compound, symmetry, system, theory, remark, result
BeHg2Te3(100) slab, Cmc21, 13.1-Å-thick slab, HSE, -, theoretical bandgap 1.80 eV
Ni3RhAg2Cu6, I4mm, -, r²SCAN, -, ρ 9.767 g cm⁻³; avg. NN distance rNN 2.517 Å; cell length a 3.760 Å; lattice parameter c 21.07 Å; average distance from Rh to its 12 nearest neighbors 2.580 Å; average distance from Ni to its 12 nearest neighbors 2.542 Å
Cs2NiBr5, I4mm, "(100) surface, 15.0 Å film", GGA-PBEsol, -, theoretical bandgap 0.32 eV
TaCuGe, Pnma, -, r²SCAN, -, DOS within ~0.4 eV of EF 0.209 states/eV per atom
Sr4In8O15N, Pm, -, rev-vdW-DF2, -, maximum local spin moment 0.520 μB
Y2Au2Pb, P42/mnm, -, HSE, -, DOS within ~0.4 eV of EF 0.366 states/eV per atom
TaOI2, C2/m, "two-dimensional structure, 1L", HSE06+D3, -, cleaving energy 0.18 J/m2
CaLa2Zn, P4/mmm, -, rev-vdW-DF2, -, DOS within ~0.4 eV of EF 1.203 states/eV per atom
SrAgVTe3(100) slab, P21/m, 7.6-Å-thick slab, r²SCAN, -, surface energy per unit area 0.47 J/m2
CaGa3Al, I4mm, "neutral aluminum vacancy defect (VAl), 25 atoms per supercell", MS1, -, DOS within ~0.4 eV of EF 0.318 states/eV per atom
Sc2AsS, R-3m, -, r²SCAN, -, cell length a 3.785 Å; lattice parameter c 18.50 Å; ρ 4.273 g cm⁻³; avg. NN distance rNN 2.672 Å; shortest interatomic distance 2.669 Å
Ti3Pd5, P4/mmm, "V substituting for Pd (next to 5 Pd and 5 Ti), 1 in 20", r2SCAN+D3(BJ), -, DOS within ~0.4 eV of EF 0.641 states/eV per atom; spin polarization P close to the Fermi level 3.65 %; total spin magnetic moment of the cell 4.138 μB; maximum local spin moment 2.255 μB
Mn2RuSn, F-43m, "(110) surface, 8.6 Å film", LDA, doubtful, electron work function 4.65 eV
ScCu4Al, F-43m, "neutral nitrogen at an interstitial site (N_i), 24 atoms per supercell", HSE, -, DOS within ~0.4 eV of EF 0.217 states/eV per atom
Ti5V3C4, Cm, "neutral titanium vacancy defect (Va_Ti) (site 4 of 5), 36 atoms per supercell", GGA-PBEsol, -, DOS within ~0.4 eV of EF 0.745 states/eV per atom
Pd5Sn, C2/m, "substitutional platinum impurity at the palladium site (PtPd) (site 3 of 3), 1 of 30 replaced", r²SCAN, -, DOS within ~0.4 eV of EF 0.745 states/eV per atom
Co13Pt3, P-6m2, -, BEEF-vdW, -, DOS within ~0.4 eV of EF 1.004 states/eV per atom; spin polarization P close to the Fermi level -65.08 %; maximum local spin moment 1.734 μB
A15 V3Au, -, "substitutional yttrium impurity at the gold site (Y_Au), 1 of 8 replaced", rMS-RPBEl, -, DOS within ~0.4 eV of EF 1.317 states/eV per atom
ScHfCu(100) slab, P4/nmm, 7.8-Å-thick slab, PET-MAD-S 1.6 (machine-learned potential), -, surface energy per unit area 1.93 J/m2
Te2O3F2, P-1, -, HSE06+D3, -, theoretical bandgap 4.81 eV
Mg2Zr2Zn(101) slab, I4/mmm, 9.3-Å-thick slab, r²SCAN, -, surface energy per unit area 1.65 J/m2
PdNb2Te6, C2/m, "two-dimensional structure, 2 ML", rVV10, -, electron work function 4.82 eV
SnSbTe3, P21/m, -, LDA, -, DOS within ~0.2 eV of EF 0.471 states/eV per atom
Au14CuGe, Amm2, "neutral gold vacancy defect (VAu) (site 3 of 7), 32-atom supercell, referenced to the pure elements", PET-MAD-S 1.6 (machine-learned potential), -, formation energy E_f 0.32 eV